First-principles data

crystal & space group & case & functional & result \\
\hline
MoAlB4 & Immm, #71 & - & hybrid DFT (HSE06) & theoretical band gap Eg 0.0 eV \\
AlB5N6 & P3m1, #156 & at 10 GPa & GFN1-xTB (tight binding) & theoretical lowest direct bandgap 0.960 eV \\
Pd3TeSe & R3 & - & DFT (r2SCAN) & average volume per atom 20 Å³/atom \\
Cu2SbNS8 & C2, #5 & - & HSE06+D3(BJ) & bulk modulus B0 21 GPa \\